Calculated properties

| crystal | symmetry | case | theory | E$_{surf}$ [J m⁻²] |
|---|---|---|---|---|
| Li$_{2}$CaSiO$_{4}$ | I$\bar{4}$2m | (100) facet, film thickness 7.6 Å | PBEsol | 1.1 |